Within r2SCAN, PdTiF8 (space group C2) is found to have a heat of formation of -2.48 eV/atom. Experimentally, CaTiSiO5 (C2/c) has a density of 3.53 g/cm³ (titanite, calculated from X-ray cell). Within r²SCAN+U, sphene (CaTiSiO5) (space group C2/c) is found to have a density of 3.53 g/cc and an energy relative to competing phases of -29 meV/atom. Within PBEsol+DMFT at 600 K, A-site-ordered perovskite YMn3Al4O12 is found to have a magnetic-ion contribution to the states at the poorer edge of the DMFT gap (0 if there is no gap or a wide band sets it) of 62 % and an average long-lived magnetic moment of the Mn atoms from DMFT of 4.0 Bohr magnetons. Within r2SCAN, Eu2PtBi (space group Cmcm) is found to have a mean atomic volume of 29.4 Å3/atom. Within r²SCAN+U, Cs2Fe2U3O13 (space group R-3m) is found to have a mean atomic volume of 18.1 Å3/atom. Within r2SCAN, GdIr4B5 (space group P-4) is found to have a density of 12.94 g/cc, an energy relative to competing phases of 110 meV/atom, an energy of cohesion of 6.79 eV/atom and a DOS at EF of 0.20 per eV per atom. In experiments on Bi2Te3 (R-3m), the smallest direct gap is 0.18 eV. Within G0W0 from HSE06, alpha-Bi2Te3 (start: HSE06) is found to have a lowest direct QP gap from one-shot GW starting from HSE06 of 0.93 eV and a G0W0 offset of the lowest direct gap above the band gap (HSE06 starting point) of 0.00 eV. Rb2Li2SnO4 (space group C2/m) was studied in G0W0 from r²SCAN, before the exciton, where its computed Eg (G0W0, no excitonic correction) equals 5.20 eV. TiV2O7 (space group P6_3/mmc) was studied in r2SCAN, where its density equals 2.42 g/cc, its energy relative to competing phases equals -22 meV/atom and its energy of cohesion equals 6.14 eV/atom. Within r2SCAN, Dy2CoRuO6 (space group P21/c) is found to have a density of 8.56 g/cc and an energy relative to competing phases of 36 meV/atom. Experimentally, V4O7 (P-1) has a band gap of 0.15 eV. V4O7 (space group P2_1/c) was studied in r²SCAN+U, where its computed bandgap equals 0.00 eV. PrSiB3 (space group Pmmm) (no spin) was studied in PBE, where its heat of formation equals -0.48 eV/atom.